formula & case & functional & remark & result \\
\hline
amorphous mixed oxide of indium, gallium and zinc in the atomic proportions 3:1:2 & In atom (bonded to 6 O; 3.69 Å from the defect) at an O vacancy holding one H (charge +1; as H on metal; the missing O was bonded to 3 In and 1 Zn; nearest metals Zn at 2.0 Å, In at 2.2 Å, In at 2.5 Å, In at 2.5 Å and In at 3.6 Å) & LAK on r²SCAN geometries & such values missed their lab check, which had only other elements; a learned potential made the glass & C_Q(¹¹⁵In) 113 MHz \\
amorphous mixed oxide of indium, gallium and zinc in the atomic proportions 2:2:1 & In atom (bonded to 6 O; 3.43 Å from the defect) at interstitial H (charge +1; as a hydroxyl; nearest metals In at 2.6 Å, Ga at 2.6 Å, In at 2.7 Å, Ga at 2.7 Å and Ga at 3.0 Å) & LAK on r²SCAN geometries & such values missed their lab check, which had only other elements; a learned potential made the glass & C_Q(¹¹⁵In) -139 MHz \\
amorphous mixed oxide of indium, gallium and zinc in the atomic proportions 2:1:1 & In atom (bonded to 5 O at 2.06 to 2.25 Å), pristine, quenched model 2 & LAK on r²SCAN geometries & such values missed their lab check, which had only other elements; a learned potential made the glass; the sign means little, as η is near 1 & C_Q(¹¹⁵In) -286 MHz \\
amorphous In2O3 & In atom (bonded to 6 O; to 5 O without the defect; 2.49 Å from the defect) at interstitial H (charge -1; as a hydroxyl; nearest metals In at 2.2 Å, In at 2.4 Å, In at 2.5 Å, In at 3.0 Å and In at 3.4 Å) & LAK on r²SCAN geometries & such values missed their lab check, which had only other elements; a learned potential made the glass; it may ionize in a larger cell; metals trap two of the electrons, and in HSE06 such forms are almost never as stable as charge +1 & C_Q(¹¹⁵In) 246 MHz \\
InGaZnO$_{4}$ quenched into the amorphous state at 270 K ps⁻¹ & In atom (bonded to 4 O at 2.02 to 2.10 Å), pristine, quenched model 6 & DFT-r2SCAN & such values missed their lab check, which had only other elements; a learned potential made the glass & C_Q(¹¹⁵In) 217 MHz; EFG asymmetry parameter η 0.20 \\
amorphous mixed oxide of indium, gallium and zinc in the atomic proportions 1:2:1 & In atom (bonded to 6 O at 2.07 to 2.52 Å), pristine, quenched model 2 & HSE06 on r²SCAN geometries & such values missed their lab check, which had only other elements; a learned potential made the glass & C_Q(¹¹⁵In) -223 MHz \\
amorphous mixed oxide of indium, gallium and zinc in the atomic proportions 4:1:1 & In atom (with a share of the trapped electrons; neighbours O at 2.25, 2.25, 2.30 and 2.39 Å; nearest metal In at 3.01 Å; 3.86 Å from the defect) at interstitial H (charge -1; as a hydroxyl; nearest metals Ga at 2.5 Å, Zn at 2.7 Å, In at 2.7 Å, Zn at 3.1 Å and In at 3.2 Å) & DFT-r2SCAN & such values missed their lab check, which had only other elements; a learned potential made the glass; it may ionize in a larger cell; metals trap two of the electrons, and in HSE06 such forms are almost never as stable as charge +1 & C_Q(¹¹⁵In) 175 MHz; EFG asymmetry parameter η 0.77 \\
non-crystalline In-Ga oxide of metal composition In:Ga = 1:1 & In atom (bonded to 5 O; to 6 O without the defect; 3.96 Å from the defect) at interstitial H (charge -1; as a hydroxyl; nearest metals Ga at 2.5 Å, In at 2.7 Å, Ga at 2.8 Å, In at 3.1 Å and Ga at 3.3 Å) & DFT-r2SCAN & such values missed their lab check, which had only other elements; a learned potential made the glass; it may ionize in a larger cell; metals trap two of the electrons, and in HSE06 such forms are almost never as stable as charge +1; includes a lasting rearrangement of the glass & C_Q(¹¹⁵In) 230 MHz; EFG asymmetry parameter η 0.47 \\
amorphous In-Ga-Zn oxide (In:Ga:Zn = 1:1:4) & In atom (bonded to 5 O; 3.00 Å from the defect) at interstitial H (charge +1; as a hydroxyl; nearest metals Zn at 2.4 Å, Ga at 2.5 Å, Zn at 2.7 Å, Zn at 2.7 Å and Zn at 2.7 Å) & HSE06 on r²SCAN geometries & such values missed their lab check, which had only other elements; a learned potential made the glass; includes a lasting rearrangement of the glass & C_Q(¹¹⁵In) -204 MHz \\
amorphous mixed oxide of indium, gallium and zinc in the atomic proportions 3:1:1 & In atom (bonded to 5 O; to 6 O without the defect; 2.41 Å from the defect) at an O vacancy holding one H (charge +1; as H on metal; the missing O was bonded to 2 In and 2 Zn; nearest metals Zn at 2.0 Å, In at 2.1 Å, In at 2.4 Å, Zn at 2.6 Å and Zn at 3.1 Å) & HSE06 on r²SCAN geometries & such values missed their lab check, which had only other elements; a learned potential made the glass & C_Q(¹¹⁵In) 312 MHz \\
amorphous mixed oxide of indium, gallium and zinc in the atomic proportions 2:1:2 & In atom (bonded to 4 O; to 5 O without the defect; 3.97 Å from the defect) at an O vacancy holding one H (charge +1; as H on metal; the missing O was bonded to 1 In, 1 Ga and 2 Zn; nearest metals Zn at 2.0 Å, Zn at 2.0 Å, Ga at 2.2 Å, In at 2.9 Å and Zn at 3.1 Å) & LAK on r²SCAN geometries & such values missed their lab check, which had only other elements; a learned potential made the glass; includes a lasting rearrangement of the glass & C_Q(¹¹⁵In) -254 MHz \\
amorphous mixed oxide of indium, gallium and zinc in the atomic proportions 1:3:6 & In atom (bonded to 5 O and 1 H; to 5 O without the defect; 1.91 Å from the defect) at interstitial H (charge -1; as H on metal; nearest metals Zn at 1.7 Å, In at 1.9 Å, Zn at 2.8 Å, Zn at 2.9 Å and Zn at 3.2 Å) & HSE06 on r²SCAN geometries & such values missed their lab check, which had only other elements; a learned potential made the glass; usually not the lowest form at this charge & C_Q(¹¹⁵In) 189 MHz \\
non-crystalline In-Zn oxide of metal composition In:Zn = 5:1 & In atom (bonded to 5 O; to 6 O without the defect; 3.93 Å from the defect) at interstitial H (charge -1; as a hydroxyl; nearest metals In at 2.5 Å, In at 2.6 Å, In at 2.6 Å, In at 2.7 Å and In at 3.0 Å) & LAK on r²SCAN geometries & such values missed their lab check, which had only other elements; a learned potential made the glass; it may ionize in a larger cell; metals trap two of the electrons, and in HSE06 such forms are almost never as stable as charge +1; includes a lasting rearrangement of the glass & C_Q(¹¹⁵In) 259 MHz \\
non-crystalline In-Ga oxide of metal composition In:Ga = 3:1 & In atom (bonded to 5 O at 2.02 to 2.31 Å), pristine, quenched model 1 & r²SCAN with semicore states & such values missed their lab check, which had only other elements; a learned potential made the glass & C_Q(¹¹⁵In) 191 MHz \\
amorphous mixed oxide of indium, gallium and zinc in the atomic proportions 10:1:1 & In atom (bonded to 6 O; 2.57 Å from the defect) at interstitial H (charge -1; as a hydroxyl; nearest metals In at 2.6 Å, Ga at 2.7 Å, In at 2.7 Å, In at 3.1 Å and Zn at 3.2 Å) & HSE06 on r²SCAN geometries & such values missed their lab check, which had only other elements; a learned potential made the glass; metals trap two of the electrons, and in HSE06 such forms are almost never as stable as charge +1; includes a lasting rearrangement of the glass; the sign means little, as η is near 1 & C_Q(¹¹⁵In) 156 MHz \\
amorphous mixed oxide of indium, gallium and zinc in the atomic proportions 4:2:3 & In atom (bonded to 6 O; 3.20 Å from the defect) at interstitial H (charge -1; as a hydroxyl; nearest metals Zn at 2.3 Å, Zn at 2.3 Å, Zn at 2.5 Å, In at 2.7 Å and In at 3.1 Å) & DFT-r2SCAN & such values missed their lab check, which had only other elements; a learned potential made the glass; it may ionize in a larger cell; metals trap two of the electrons, and in HSE06 such forms are almost never as stable as charge +1 & C_Q(¹¹⁵In) 133 MHz; EFG asymmetry parameter η 0.35 \\
amorphous mixed oxide of indium, gallium and zinc in the atomic proportions 5:1:6 & In atom (bonded to 5 O; to 6 O without the defect; 3.35 Å from the defect) at an O vacancy (charge +2; the missing O was bonded to 2 In and 1 Ga; nearest metals In at 2.2 Å, Ga at 2.5 Å, Zn at 3.2 Å, Zn at 3.3 Å and In at 3.3 Å) & HSE06 on r²SCAN geometries & such values missed their lab check, which had only other elements; a learned potential made the glass; includes a lasting rearrangement of the glass & C_Q(¹¹⁵In) -283 MHz \\
amorphous mixed oxide of indium, gallium and zinc in the atomic proportions 1:3:2 & In atom (bonded to 5 O; to 6 O without the defect; 2.53 Å from the defect) at an O vacancy (charge +2; the missing O was bonded to 1 In, 1 Ga and 1 Zn; nearest metals Zn at 2.4 Å, In at 2.5 Å, Ga at 2.8 Å, Zn at 3.1 Å and Zn at 3.3 Å) & HSE06 on r²SCAN geometries & such values missed their lab check, which had only other elements; a learned potential made the glass; the sign means little, as η is near 1 & C_Q(¹¹⁵In) 145 MHz \\
non-crystalline In-Zn oxide of metal composition In:Zn = 2:1 & In atom (bonded to 6 O; 3.35 Å from the defect) at interstitial H (charge -1; as H on metal; nearest metals Zn at 1.6 Å, Zn at 1.7 Å, In at 3.0 Å, Zn at 3.3 Å and In at 3.4 Å) & DFT-r2SCAN & such values missed their lab check, which had only other elements; a learned potential made the glass; usually not the lowest form at this charge & C_Q(¹¹⁵In) 276 MHz; EFG asymmetry parameter η 0.33 \\
amorphous mixed oxide of indium, gallium and zinc in the atomic proportions 5:1:3 & In atom (bonded to 5 O; to 6 O without the defect; 2.62 Å from the defect) at interstitial H (charge -1; as a hydroxyl; nearest metals Zn at 2.4 Å, In at 2.5 Å, In at 2.6 Å, In at 2.9 Å and In at 3.1 Å) & LAK on r²SCAN geometries & such values missed their lab check, which had only other elements; a learned potential made the glass; it may ionize in a larger cell; metals trap two of the electrons, and in HSE06 such forms are almost never as stable as charge +1; includes a lasting rearrangement of the glass & C_Q(¹¹⁵In) 136 MHz \\
amorphous mixed oxide of indium, gallium and zinc in the atomic proportions 1:4:1 & In atom (bonded to 5 O; to 6 O without the defect; 2.88 Å from the defect) at interstitial H (charge -1; as H on metal; nearest metals In at 1.9 Å, In at 2.0 Å, Zn at 2.8 Å, In at 2.9 Å and Ga at 3.2 Å) & LAK on r²SCAN geometries & such values missed their lab check, which had only other elements; a learned potential made the glass; usually not the lowest form at this charge & C_Q(¹¹⁵In) -190 MHz \\
amorphous In-Ga-Zn oxide (In:Ga:Zn = 1:1:2) & In atom (bonded to 6 O; 3.91 Å from the defect) at interstitial H (charge -1; as H on metal; nearest metals Zn at 1.6 Å, Zn at 1.9 Å, Zn at 2.6 Å, Ga at 2.8 Å and Zn at 3.2 Å) & DFT-r2SCAN & such values missed their lab check, which had only other elements; a learned potential made the glass; usually not the lowest form at this charge & C_Q(¹¹⁵In) -295 MHz; EFG asymmetry parameter η 0.52 \\
non-crystalline In-Zn oxide of metal composition In:Zn = 1:3 & In atom (with a share of the trapped electrons; neighbours O at 2.08, 2.16 and 2.20 Å; nearest metal Zn at 2.57 Å; 4.0 Å from the defect) at interstitial H (charge -1; as a hydroxyl; nearest metals Zn at 2.2 Å, Zn at 2.3 Å, Zn at 2.4 Å, Zn at 2.6 Å and In at 2.8 Å) & HSE06 on r²SCAN geometries & such values missed their lab check, which had only other elements; a learned potential made the glass; it may ionize in a larger cell; metals trap two of the electrons, and in HSE06 such forms are almost never as stable as charge +1 & C_Q(¹¹⁵In) -419 MHz; EFG asymmetry parameter η 0.60 \\